MgBeSi2P4 (space group I-4)
functional: r2SCAN
one-dimensional rms displacement of Mg atoms at 298 K: 0.096 Å
one-dimensional rms displacement of Be atoms at 298 K: 0.095 Å
one-dimensional rms displacement of Si atoms at 298 K: 0.077 Å
one-dimensional rms displacement of P atoms at 298 K: 0.080 Å